Calculated properties

According to SevenNet-l3i5 (machine-learned potential), Pd5CuSn6 (P-3m1) (remark: without LO-TO splitting) has a maximum zone-center phonon frequency (no LO-TO splitting) of 201 cm^-1.

According to DFT (PBEsol), AlP2 (P6/mmm, #191) (remark: doubtful) has a density of states within about 0.2 eV of the Fermi energy of 0.414 states/eV per atom.

At the PBE+D3(BJ) level, InPS2Te2 (C2, #5) (under biaxial strain of -3% in the (001) plane) shows a strain energy per atom of 5.922 meV/atom and an average in-plane stress (tensile positive) of -1.116 GPa.

At the PBE0@PBE level, Al2O6SrZr (R32, #155) (fixed BaAl2ZrO6 cell) shows a calculated bandgap of 6.0 eV.

According to DFT (PBE), AgCd (Pm-3m) has a B0 of 75 GPa.

According to DFT (PBE), an atomically thin sheet of PtSe4Sn has a mh* (harmonic average over directions) of 0.436 m₀ and an average in-plane Young's modulus of the sheet of 64.08 N/m.

According to DFT (PBE), AlNbO6Sr2 (P4/mmm, #123) has a calculated bandgap of 0.4 eV.

At the DFT-LDA level, HgMgNa2 (P63/mmc, #194) (remark: without LO-TO splitting) shows a maximum zone-center phonon frequency (no LO-TO splitting) of 211 cm^-1.

According to PET-OMAD-S (machine-learned potential), Ga2LaNi (Cmmm, #65) (at a pressure of 12 GPa) has a mean atomic volume of 17 Å^3/atom.

At the DFT (PBEsol) level, As2Ga4PSb (P3m1, #156) shows an E_form of -0.2 eV per atom.

According to HSE06@PBE, C2GeSi (P-6m2, #187) (-0.5% axial strain in the [0001] direction) has a calculated direct gap Eg,dir of 2.310 eV.

According to DFT-LDA, MoReSSe3 (P3m1) (at 2 GPa) has a mean atomic volume of 18 Å^3/atom.

According to PET-OMat-S (machine-learned potential), O9Pb3Ti2Zr (Pmm2, #25) (under biaxial strain of +0.8% in the (001) plane) has a mean atomic volume of 14 Å^3/atom.

According to DFT (PBE), Fe3InO6 (R3, #146) has a total magnetic moment per atom of 0.5 μB per atom.

At the DFT (PBEsol) level, tetragonal Mn2Sb (P4/nmm) (+1.5% uniaxial strain along [001]) shows a total magnetic moment per atom of 0.0 μB per atom. Measurements on unstrained Mn2Sb (P4/nmm) find a saturation moment per atom of 0.624 μB.

According to DFT-LDA, As2LaPd2 (I4/mmm, #139) (under biaxial strain of -1% in the (001) plane) has a density of states within about 0.2 eV of the Fermi energy of 0.314 states/eV per atom, a strain energy per atom of 1.490 meV/atom and an average in-plane stress (tensile positive) of -1.326 GPa.